First-principles data

Compound & Space group & Case & Method & Remark & Result & measured \\
\hline
N$_{4}$ScZr$_{3}$ & Pm-3m, cubic & - & MACE-MPA-0 (machine-learned potential) & - & volume per atom 12.0 Å^3/atom & - \\
TaWS2Se2 & P3m1 & As substituting for S (next to 3 W), under -2.4% of biaxial strain in the (0001) plane, 25% As & LDA & doubtful & electronic DOS in a window of about ±0.4 eV centered on the Fermi energy 0.556 states/eV per atom & - \\
GeN$_{8}$Si$_{5}$ & Pm, monoclinic & point defect C$_{\mathrm{N}}$ (site 1 of 8), on 1 of 16 sublattice sites & PBE & - & a-axis length 7.770 Å; cell length b 2.949 Å; lattice parameter c 7.804 Å; ⟨d$_{NN}$⟩ (dopant site, 3-fold coordination) 1.845 Å; ΔV/V (per-atom volumes) 1.341 % & - \\
(110) AlSb surface & - & 11.0 Å slab & PBEsol & - & E$_{vac}$ − E$_{VBM}$ 4.88 eV & ionisation energy 5.22 eV (single crystal, (110) face, 2e+17 carriers per cm³, 300 K, p-type, photoemission threshold) \\
In2Si2O7 & C2/m & - & PBEsol & - & shortest interatomic distance d$_{min}$ 1.620 Å & - \\
Hf2TaC3 & Immm & - & r2SCAN & - & volume per atom 11.9 Å^3/atom & - \\
In2GaAlO6 & P-6m2, No. 187 & neutral O-site vacancy (V(O)) (next to 1 Ga and 3 In), supercell size: 30 atoms, reference: pure elements & LDA & doubtful: it includes the strain energy of another functional's geometry & defect formation enthalpy ΔH$_{f}$ 4.96 eV & - \\
(10-10) AsGa$_{6}$P$_{2}$Sb$_{3}$ surface & P31m, trigonal & 12.5 Å slab & LDA & doubtful: it includes the strain energy of another functional's geometry & E$_{surf}$ 0.53 J m⁻² & - \\